{"compound": "(CH3)2NNH2(a) → N(CH3)2(a) + NH2(a) on Ir(111) precovered with 2.9 × 10¹⁴ PF3/cm²", "system": "1.03 nm² cell", "method": "RPBE//rev-vdW-DF2", "activation barrier relative to the adsorbed reactant [eV]": 0.25, "coverage-induced shift of the transition-state energy from its clean-surface value, both relative to the gas phase [eV]": 0.13}